DFT results

Nb2WMo4 [Fmm2], Ta substituting for Nb (next to 2 Mo, 4 Nb and 2 W), 12.5% Ta; TM; D(E) averaged from about 0.4 eV below to about 0.4 eV above EF: 0.588 states/eV per atom
CuZnRhO₄ [Imma, orthorhombic]; LAK; D(E) averaged from about 0.4 eV below to about 0.4 eV above EF: 0.583 states/eV per atom
Y₃SnTe₂ [Immm, orthorhombic], iodine substitutional on tellurium, with 5.56% iodine; DFT-r2SCAN; D(E) averaged from about 0.4 eV below to about 0.4 eV above EF: 0.368 states/eV per atom
SrMg₂PtGe [I4mm, tetragonal], neutral vacant strontium site, 25-site supercell; r²SCAN-L; D(E) averaged from about 0.4 eV below to about 0.4 eV above EF: 0.472 states/eV per atom
CaPt3B [P-31m], neutral B interstitial, 30-atom cell; DFT-HSE06; D(E) averaged from about 0.4 eV below to about 0.4 eV above EF: 0.269 states/eV per atom
HfTe3 [P21/m], Nb substituting for Hf, 1 in 8; r²SCAN+D3(BJ); D(E) averaged from about 0.4 eV below to about 0.4 eV above EF: 0.277 states/eV per atom
PtAgCu₆ [P4/mmm, tetragonal], lithium substitutional on silver, 1 of 4 replaced; DFT-HSE06; D(E) averaged from about 0.4 eV below to about 0.4 eV above EF: 0.188 states/eV per atom
TiRh₃In₂ [P4/mmm, tetragonal], hafnium substitutional on titanium, 1 of 4 replaced; DFT-r2SCAN; D(E) averaged from about 0.4 eV below to about 0.4 eV above EF: 0.530 states/eV per atom
Mn₇Fe₉ [Pm-3m, cubic]; DFT-PBEsol; D(E) averaged from about 0.4 eV below to about 0.4 eV above EF: 1.289 states/eV per atom; spin polarization around the Fermi energy: 51.65 %; largest local magnetic moment (spin contribution): 2.154 Bohr magnetons
Sn₄BiTe₅ [R-3m, rhombohedral]; DFT-r2SCAN; D(E) averaged from about 0.4 eV below to about 0.4 eV above EF: 0.442 states/eV per atom
TaV₅Rh₂ [P-4m2, tetragonal], neutral rhodium on the vanadium site (site 1 of 2), 32-site supercell; BEEF-vdW; D(E) averaged from about 0.4 eV below to about 0.4 eV above EF: 1.056 states/eV per atom
Ba3Sr3Ca8 [P-1]; OFR2; D(E) averaged from about 0.4 eV below to about 0.4 eV above EF: 1.349 states/eV per atom
Sc₂CS [P6₃/mmc, hexagonal]; HSE12s+SOC; D(E) averaged from about 0.4 eV below to about 0.4 eV above EF: 0.014 states/eV per atom
Zr7C3N4 [Cm]; DFT-HSE06; D(E) averaged from about 0.4 eV below to about 0.4 eV above EF: 0.192 states/eV per atom
Zr₄TaNb₃N₈ [Amm2, orthorhombic], sulfur substitutional on nitrogen (next to 3 Nb, 1 Ta and 2 Zr), 1 of 16 replaced; DFT-PBEsol; D(E) averaged from about 0.4 eV below to about 0.4 eV above EF: 0.396 states/eV per atom
NbWSiC₃ [P3m1, trigonal]; DFT-HSE06; D(E) averaged from about 0.4 eV below to about 0.4 eV above EF: 0.291 states/eV per atom